DFT results

bilayer of GaSe-type Ga2SSe (Se-Ga-Ga-S from the bottom) on SnS2 midway between AbC AbbA and AbC BccB stacking, sites lettered from the bottom, anions in capitals, strained to a common lattice | HSE06-D3(BJ) on r²SCAN+rVV10 geometries (remark: not checked against measurements) | electrostatic potential jump from the vacuum below to the vacuum above -191.2 mV
antiparallel bilayer of GaSe-type AlS on GaS in AbbA CbbC stacking, sites lettered from the bottom, anions in capitals, strained to a common lattice | HSE06-D3(BJ) on r²SCAN+rVV10 geometries (remark: not checked against measurements) | electrostatic potential jump from the vacuum below to the vacuum above 27.9 mV
parallel bilayer of H-WTe2 on GaS in AbbA AbA stacking, sites lettered from the bottom, anions in capitals, strained to a common lattice | rev-vdW-DF2 (remark: not checked against measurements) | electrostatic potential jump from the vacuum below to the vacuum above 4.2 mV
van der Waals heterobilayer of ZnBr2 (CdI2 structure) on PtSe2, antiparallel, in AbC BaC stacking, sites lettered from the bottom, anions in capitals, strained to a common lattice | optB86b-vdW (remark: not checked against measurements) | electrostatic potential jump from the vacuum below to the vacuum above 147.2 mV | interlayer shear mode of rigid layers 13.4 1/cm | ω_LBM (rigid layers) 26.4 1/cm
a bilayer of GaSe-type GaInS2 (S-Ga-In-S from the bottom) on SnS2 in AbC CaaC stacking, sites lettered from the bottom, anions in capitals, strained to a common lattice | HSE06-D3(BJ) on r²SCAN+rVV10 geometries (remark: not checked against measurements) | electrostatic potential jump from the vacuum below to the vacuum above -444.1 mV
vdW bilayer of Al2Se3 with α-In2Se3-type layers stacked AcBbA BcCaB and their four-coordinate sides in contact, sites lettered from the bottom, anions in capitals | optB86b-vdW (remark: not checked against measurements) | electrostatic potential jump from the vacuum below to the vacuum above 4.2 mV | interlayer shear mode of rigid layers 13.2 1/cm | ω_LBM (rigid layers) 26.0 1/cm | mean on-site electrostatic potential of the top layer with respect to that of the bottom layer 1.5 mV
ZrS2-supported HfSSe layer (Se-Hf-S bottom to top) in the registry halfway between AbC AcB and AbC BaC, sites lettered from the bottom, anions in capitals, strained to a common lattice | rev-vdW-DF2 (remark: not checked against measurements) | electrostatic potential jump from the vacuum below to the vacuum above 53.0 mV
PtSSe (Se-Pt-S from the top) on PtS2 halfway between AbC AbC and AbC BcA stacking, sites lettered from the bottom, anions in capitals, strained to a common lattice | optB86b-vdW (remark: not checked against measurements) | electrostatic potential jump from the vacuum below to the vacuum above 695.4 mV
a bilayer of SnSSe (S-Sn-Se from the bottom) on ZrSe2 midway between AbC AcB and AbC BaC stacking, sites lettered from the bottom, anions in capitals, strained to a common lattice | HSE06-D3(BJ) on r²SCAN+rVV10 geometries (remark: not checked against measurements) | electrostatic potential jump from the vacuum below to the vacuum above 304.1 mV
AbA BcB-stacked Janus bilayer WSSe (S-W-Se/Se-W-S), under a vertical pressure of 4 GPa, sites lettered from the bottom, anions in capitals | HSE06-D3(BJ) on r²SCAN+rVV10 geometries (remark: not checked against measurements) | electrostatic potential jump from the vacuum below to the vacuum above -74.7 mV
parallel bilayer of GaSe-type InS on SnSe2 midway between AbC AbbA and AbC BccB stacking, sites lettered from the bottom, anions in capitals, strained to a common lattice | rev-vdW-DF2 (remark: not checked against measurements) | electrostatic potential jump from the vacuum below to the vacuum above 15.7 mV
HfSe2-supported SnSSe layer (Se-Sn-S bottom to top) in the registry halfway between AbC AcB and AbC BaC, sites lettered from the bottom, anions in capitals, strained to a common lattice | optB86b-vdW (remark: not checked against measurements) | electrostatic potential jump from the vacuum below to the vacuum above -331.1 mV
AbC CaB-stacked parallel bilayer of MgCl2 over ZrS2, sites lettered from the bottom, anions in capitals, strained to a common lattice | HSE06-D3(BJ) on r²SCAN+rVV10 geometries (remark: not checked against measurements) | electrostatic potential jump from the vacuum below to the vacuum above 73.3 mV
AbA BcB-stacked Janus bilayer MoSSe (Se-Mo-S/S-Mo-Se), under a vertical pressure of 2 GPa, sites lettered from the bottom, anions in capitals | optB86b-vdW (remark: not checked against measurements) | electrostatic potential jump from the vacuum below to the vacuum above -102.0 mV | interlayer shear mode of rigid layers 25.9 1/cm | ω_LBM (rigid layers) 44.3 1/cm | K-point splitting of the top two valence bands 107 meV | mean on-site electrostatic potential of the top layer with respect to that of the bottom layer -99.5 mV
bilayer of GaSe-type GaInSe2 (Se-Ga-In-Se from the bottom) on SnSe2 midway between AbC AbbA and AbC BccB stacking, sites lettered from the bottom, anions in capitals, strained to a common lattice | rev-vdW-DF2 (remark: not checked against measurements) | electrostatic potential jump from the vacuum below to the vacuum above -106.2 mV
GaSe-type In2SeTe bilayer in AbbA BccB stacking with the layers facing each other through their Te planes, each layer Te-In-In-Se from the interface outward, sites lettered from the bottom, anions in capitals | rev-vdW-DF2 (remark: not checked against measurements) | electrostatic potential jump from the vacuum below to the vacuum above -37.7 mV | interlayer shear mode of rigid layers 12.2 1/cm | ω_LBM (rigid layers) 21.1 1/cm | mean on-site electrostatic potential of the top layer with respect to that of the bottom layer -38.0 mV